Calculated properties

a Si dangling bond with two Si and one O back-bonds near the SiO2/Si(001) interface (model 3) (0.7 Å into the Si from interface 2, total charge 0, reaction: Si-H + HF → Si-F + H2) was studied in HISS (remark: one path at one site in one model; an end point may not be fully relaxed; the products have a lower arrangement; not checked against measurements), where its reverse reaction barrier equals 1.66 eV and its E_FS − E_IS equals -0.22 eV.